Calculated properties

Crystal  Space group  Case  Functional  Result
lonsdaleite Ge  -  (11$\bar{2}$0) facet, slab thickness 4.1 Å, H-passivated  SevenNet-l3i5 (machine-learned potential)  surface energy relative to the bulk and H2 molecules 0.393 J/m²
InGa$_{2}$Al$_{3}$P$_{5}$N  Cm  -  DFT-PBEsol  energy of mixing from InGa2Al3P6 and InGa2Al3N6 in the P1 structure 95.55 meV/atom